Calculated properties

We ran LDA on a (100)-oriented GaNi2Ti2 surface (space group P4/mbm) (film thickness 10.0 Å) and found that its density of states within about 0.2 eV of the Fermi level is 1.073 states/eV per atom.
When the (11-20) surface of Hf3Co2NiSi3 (space group P3m1) (3.9 Å film) is calculated with HSE06, the work function is 3.41 eV.
When P replacing O (3-fold site) in fergusonite NbGdO4 (1 out of 16) is calculated with SevenNet-l3i5 (machine-learned potential), the substitution energy is 6.11 eV.
When CuPbF6 (space group R-3) is calculated with MS-PBEl, the net moment is 0.12 μB/atom.
When AgPdLa2Ge2 (space group P-6m2) is calculated with SevenNet-l3i5 (machine-learned potential), the bulk modulus is 73 GPa.
When Ge replacing As in ZrHfAs2S2 (space group C2) (1 out of 10) is calculated with HSE06, the substitution energy is 1.16 eV.
We ran HSE12s on a neutral P-on-Co antisite defect in Co2BaP2O8 (space group R-3) (cell size N_atoms = 52) (remark: doubtful: the cells may differ in a second way, such as a distortion that only some of them made, so their differences needn't come from the stated change) and found that its calculated widest gap near the Fermi level is 2.450 eV.
We ran PET-OMat-S (machine-learned potential) on GaAl2Fe9 (space group Immm) and found that its bulk modulus is 123 GPa.
When a (010)-oriented Zr6C5O surface (space group C2/m) (film thickness 14.8 Å) is calculated with HSE06 (remark: doubtful: it includes the strain energy of another functional's geometry), the surface energy is 4.07 J/m2.
When a (0001)-oriented RbFr2Sb surface (space group P63/mmc) (film thickness 18.0 Å) is calculated with HSE06, the ionization energy is 2.02 eV.
We ran HISS on LiNbO3-type TiMgO3 and found that its calculated widest gap near the Fermi level is 5.930 eV and its calculated gap between filled and empty levels is 5.930 eV. When TiMgO3 (geikielite, R-3) is measured, the band gap is 3.7 eV.
We ran HISS on a neutral Ti interstitial in Ti4HfN4 (space group I4/m) (cell size N_atoms = 36) and found that its density of states within about 0.4 eV of the Fermi level is 0.347 states/eV per atom.